Simulation summary

Crystal; Space group; Case; Functional; Remark; Result
ScSbNi2O6; R3; Ge(Ni) (site 2 of 2), 1/8 substitution; DFT-r2SCAN; -; substitutional energy 1.84 eV
Sr4RhAg; -; (010) film, about 14 Å thick (on the ordered crystal's own axes), with Ba for the outermost Sr; DFT-r2SCAN; -; near-Fermi-level density of states (DOS, window half-width ≈ 0.2 eV) 0.692 states/eV per atom
Ti8Al2C3N3; P3m1; Nb substituting for Ti (site 4 of 8), 4.17% Nb; DFT-HSE06; -; near-Fermi-level density of states (DOS, window half-width ≈ 0.4 eV) 0.311 states/eV per atom
Au5Cu intermetallic; -; (100) slab, approx. thickness 10 Å, Li instead of the outermost Au; DFT-PBEsol; -; vacuum work function 2.90 eV
MnAl; Pm-3m; Si substituting for Al, 1 in 16; r2SCAN+rVV10; -; "near-Fermi-level density of states (DOS, window half-width ≈ 0.4 eV) 0.536 states/eV per atom; DOS spin polarization near E_F -38.09 %; total magnetic moment per cell 50.72 μ_B; largest atomic spin magnetic moment 3.311 μ_B"
titanium vanadium tungsten silicide TiVWSi6; P2; -; TM; -; near-Fermi-level density of states (DOS, window half-width ≈ 0.4 eV) 0.367 states/eV per atom
Ba2ZnBi2 intermetallic; Cmc2_1; -; DFT (LDA); doubtful: it includes the strain energy of another functional's geometry; formation energy from the elements -0.74 eV/atom
thallium zirconium fluoride Tl2ZrF6; P-3m1; (10-10) slab, 5.3 Å slab; DFT-PBEsol; -; surface formation energy 0.13 J/m^2
GdNiAl; P-62m; -; v2-sregTM; -; net spin moment 2.42 μB/atom
Fe5Pt4Ni intermetallic; Pmmm; -; DFT-HSE06; -; net spin moment 1.85 μB/atom
Ba2Pt2Au2BiAsSb2; Pm; -; DFT-r2SCAN; -; "mean interatomic distance between bismuth and its 5 nearest neighbouring atoms 2.889 angstrom; mean interatomic distance between arsenic and its 5 nearest neighbouring atoms 2.754 angstrom"
Ag2CuAl9 intermetallic; P-3; Cu(Ag)⁰, periodic cell with 36 atoms; HSE12s; -; near-Fermi-level density of states (DOS, window half-width ≈ 0.4 eV) 0.302 states/eV per atom
hafnium germanide Hf2Ge; I4/mcm; Sb(Ge), 1/8 substitution; r2SCAN+SOC; doubtful: it includes the strain energy of another functional's geometry; substitutional energy 0.83 eV
Fe2Co3PdPt intermetallic; Cm; -; PET-OMat-S (machine-learned potential); -; formation energy from the elements -0.02 eV/atom
hafnium tin selenide Hf4SnSe10; C2/m; V(Se)⁰ (site 2 of 5), 30-atom cell, chemical potentials of the pure elements; HSE06+D3(BJ); doubtful: it includes the strain energy of another functional's geometry; defect formation enthalpy ΔH_f 2.94 eV
In3GaNAs3; P1; Si(Ga), 1/4 substitution; DFT-r2SCAN; -; substitutional energy 0.36 eV
gallium antimonide GaSb; I-4m2; (100) slab, 10.9 Å slab; HSEsol; doubtful: it includes the strain energy of another functional's geometry; surface formation energy 0.48 J/m^2
YAgAl intermetallic; P-6m2; -; DFT-HSE06; -; near-Fermi-level density of states (DOS, window half-width ≈ 0.4 eV) 0.409 states/eV per atom
ordered Cd0.75Hg0.25Se; Pmc2_1; -; DFT-PBEsol; -; "computed occupied-unoccupied gap 0.143 eV; computed widest DOS gap near the Fermi level E_F 0.234 eV"
NbAu4; I4/m; (101) surface, 10.5 Å film; DFT-HSE06; -; vacuum work function 5.11 eV
lanthanum zinc silicide LaZnSi; I4_1md; (110) slab, 7.5 Å slab; HISS; -; vacuum work function 3.43 eV
manganese tin fluoride Mn2SnF6; P-31m; -; DFT-PBEsol; -; formation energy from the elements -2.21 eV/atom
GeSb3Se6; P1; Cl substituting for Se (next to 1 Ge and 1 Sb), 1 in 18; rVV10; -; "a 7.209 angstrom; cell length b 7.102 angstrom; c-axis lattice parameter 7.853 angstrom"
Zr6RuPt2Si6; Immm; -; DFT-PBEsol; -; computed energy band gap 0.00 eV